Computed values

Within DFT-r2SCAN, W6IrAl (Pm-3) is found to have a formation energy of -0.06 eV/atom.

Within DFT (LDA), Ba1 Cd2 O4 Rb2 (C2/m, no. 12) (remark: doubtful: it includes the strain energy of another functional's geometry) is found to have a formation energy of -1.69 eV/atom.

Within DFT (LDA), Ba2 Br6 K1 Na1 (R3, no. 146) is found to have a formation energy of -2.32 eV/atom.

Within TM, Au2 Sc3 Zn3 (P-62m, no. 189) (remark: doubtful: it includes the strain energy of another functional's geometry) is found to have a formation energy of -0.42 eV/atom.

Hf1 Nb4 Ta4 V1 (P-1, no. 2) was studied in DFT (LDA) (remark: doubtful: it includes the strain energy of another functional's geometry), where its formation energy equals 0.05 eV/atom.

Within PET-MAD-S 1.6+D3(BJ) (machine-learned potential), ordered In0.75Ga0.25Sb (Pm, no. 6) is found to have a formation energy of -0.18 eV/atom.

Within MS0, Cd5 Mg1 S4 Te2 (P3m1, no. 156) is found to have a formation energy of -0.70 eV/atom.

Within PET-MAD-S 1.6 (machine-learned potential), Ir1 Rh1 Sn1 Zn1 (F-43m, no. 216) is found to have a formation energy of -0.37 eV/atom.

BaSrCa2Sb2O (I4mm) was studied in DFT-r2SCAN, where its formation energy equals -1.90 eV/atom.

Within DFT-r2SCAN, Co2SiGe2 (P-3m1) is found to have a formation energy of -0.07 eV/atom.

Within WC, Ge1 Ru1 Sc1 (P-62m, no. 189) (remark: doubtful: it includes the strain energy of another functional's geometry) is found to have a formation energy of -0.82 eV/atom.

Within vdW-DF-cx, ZrRh2Au (P4/mmm) is found to have a formation energy of -0.70 eV/atom.